With DFT-r2SCAN, we obtain for orthorhombic AlAs<sub>4</sub>Cs<sub>2</sub>Mn<sub>2</sub>Zn in C222, orthorhombic (remark: the magnetic order is undecided) a largest atomic moment of 4.02 μB, a magnetisation of 0.39 T, a size of the spin polarisation at Fermi level of 100 % and a lead of parallel spins over the best other order of 1 meV per magnetic atom.
Calculations on rhombohedral La<sub>7</sub>O<sub>12</sub>Sb in R-3, rhombohedral with r²SCAN+rVV10 yield a magnetic moment of 0.00 μB/atom.
With DFT-HSE06, we obtain for monoclinic CaO<sub>5</sub>Si<sub>2</sub> a theoretical band gap of 6.95 eV.
With r²SCAN+U, we obtain for triclinic O<sub>11</sub>Sc<sub>4</sub>V<sub>2</sub> in P-1, triclinic a density of 3.53 g/cm³ and an energy above competing phases of 28 meV/atom.
With DFT-r2SCAN, we obtain for rhombohedral Ba<sub>4</sub>CuSi<sub>19</sub>Zn<sub>3</sub>(10-14) surface in R3c, rhombohedral a surface energy of 0.91 J/m2.
Calculations on triclinic Ga<sub>16</sub>NiO<sub>40</sub>Sn<sub>6</sub>Ti in P1, triclinic with r²SCANh yield an energy above competing phases of 106 meV/atom.
With DFT-r2SCAN, we obtain for triclinic MgNb<sub>6</sub>O<sub>24</sub>Sc<sub>5</sub> in P-1, triclinic (remark: the magnetic order is undecided) a magnetic moment of 0.03 μB/atom.
With the study of doping limits (r²SCAN+rVV10, against HSE06's band edges), we obtain for triclinic rhenium ditelluride (ReTe<sub>2</sub>) in P-1, triclinic a n-type doping limit below the conduction-band bottom of -0.41 eV and a p-type doping limit above the valence-band top of -1.06 eV.
With r²SCAN+rVV10, we obtain for NiGa2S4 in P-3m1 a magnetic moment of 0.00 μB/atom.
With r²SCAN+D4, we obtain for trigonal LiPt<sub>2</sub> in P-3m1, trigonal a bulk modulus of 162 GPa.
Calculations on monoclinic AgAuGa<sub>4</sub>Li<sub>2</sub>O<sub>8</sub> in P2/m, monoclinic with DFT-r2SCAN yield a volume of 10.4 Å³/atom.
With DFT-HSE06, we obtain for hexagonal ordered NaSe<sub>0.5</sub>S<sub>0.5</sub> in P-6m2, hexagonal a theoretical band gap of 1.76 eV.
With r²SCAN+rVV10, we obtain for trigonal Mg<sub>2</sub>N<sub>2</sub>Sr(01-11) surface in P-3m1, trigonal a surface energy of 0.98 J/m2.
Calculations on tetragonal Al<sub>14</sub>Pd<sub>32</sub>Ta<sub>3</sub>Zr<sub>9</sub> in P4mm, tetragonal with DFT-r2SCAN yield a volume of 15.9 Å³/atom.
Calculations on orthorhombic Au<sub>4</sub>BaLa<sub>4</sub> in Immm, orthorhombic with DFT-r2SCAN yield a theoretical band gap of 0.00 eV.
Calculations on rhombohedral Al<sub>4</sub>CN<sub>4</sub>Si in R3m, rhombohedral with DFT-r2SCAN yield a magnetic moment of 0.00 μB/atom.
Calculations on hexagonal Cu<sub>3</sub>Mg<sub>2</sub>O<sub>6</sub>Sb in P6<sub>3</sub>22, hexagonal (no spin) with DFT-r2SCAN yield a theoretical band gap of 1.41 eV.
Calculations on hexagonal BeGdGe(10-12) surface in P6<sub>3</sub>/mmc, hexagonal with DFT-r2SCAN yield a surface energy of 1.39 J/m2.
Calculations on trigonal AlIn<sub>2</sub>Ni<sub>2</sub>(01-12) surface in P-3m1, trigonal (no spin) with DFT-PBEsol yield a surface energy of 1.36 J/m2.
Calculations on the (11-21) surface of InS2 in P-3m1 with optB86b-vdW (remark: perhaps lowered by a distortion) yield a surface energy of 0.48 J/m2.
Calculations on the (0 0 1) face of orthorhombic calcium scandate (CaSc<sub>2</sub>O<sub>4</sub>) in Pnma, orthorhombic with G0W0@r²SCAN, with the vacuum from r²SCAN yield an ionisation energy by G0W0 at the most stable face of 7.28 eV and an electron affinity by G0W0 at the most stable face of 1.21 eV.
With DFT-r2SCAN, we obtain for cubic Ba<sub>2</sub>HfO<sub>6</sub>Ti in Fm-3m, cubic a formation energy of -3.53 eV/atom.
With DFT-r2SCAN, we obtain for monoclinic Hf<sub>9</sub>N<sub>10</sub> in C2/m, monoclinic a magnetic moment of 0.00 μB/atom.
With DFT-r2SCAN, we obtain for orthorhombic Al<sub>4</sub>CuGa<sub>7</sub>Ti<sub>4</sub>(1 1 1) surface in Immm, orthorhombic a work function of 4.45 eV.